Computed values

La5CuPb3 (P63/mcm) was studied in r²SCAN, where its resistivity times mean free path along worst axis equals 83.2 ×10⁻¹⁶ Ω m² and its spin polarisation of current equals 68 %.
Within r²SCAN, LaCu₃Ga₂ (Cmmm, no. 65) is found to have a resistivity times mean free path along worst axis of 14.4 ×10⁻¹⁶ Ω m².
ScPt₉Sn₂ (P4/mmm, no. 123) was studied in r²SCAN, where its resistivity times mean free path along worst axis equals 23.9 ×10⁻¹⁶ Ω m².
LaPdAl₅ (P4/mmm, no. 123) was studied in r²SCAN, where its resistivity times mean free path along worst axis equals 26.3 ×10⁻¹⁶ Ω m².